Simulation summary

| compound | space group | case | theory | result |
|---|---|---|---|---|
| NbPtB | Cmcm, #63 | neutral oxygen interstitial defect, simulation box of 30 atoms | r²SCAN | DOS within ~0.4 eV of EF 0.354 states/eV per atom |
| Co₁₁Pd₃ | P3m1, #156 | nickel substituting for palladium (site 3 of 3), 16.7% Ni doping | v2-sregTM | DOS within ~0.4 eV of EF 0.842 states/eV per atom; DOS spin polarization near EF -62.22 %; net spin magnetic moment per cell 39.09 μ_B; highest spin magnetic moment among all atomic sites 1.799 μ_B |